Simulation summary

formula; system; functional; remark; result
t-ZrO₂ (110) slab in vacuum (P42/nmc, 2 cation layers); indices referred to a 3.6 × 3.6 × 5.2 Å cell, in-plane lattice parameters optimized, as-cut areas used, clean surfaces; LDA on r2SCAN+rVV10 geometries; "not checked against measurements; the film left that phase as it relaxed, and what it became depends on the search"; "excess energy per surface area (mean of both faces, relative to the crystal) 0.932 J/m²; energy relative to the bulk monoclinic (P21/c) phase 823.9 meV per cation; magnitude of the difference between its faces' vacuum levels 0.00 eV"
a free-standing (100) film of 2 cation layers cut from α-PbO2-type (Pbcn) GeO2; indexed on a 4.3 × 5.3 × 4.8 Å cell, bare; one-shot HSE06 on r2SCAN+rVV10 orbitals and geometries; "not checked against measurements; the film left that phase as it relaxed, and what it became depends on the search"; "excess energy per surface area (mean of both faces, relative to the crystal) 1.407 J/m²; energy relative to the bulk rutile (P42/mnm) phase 1230.9 meV per cation"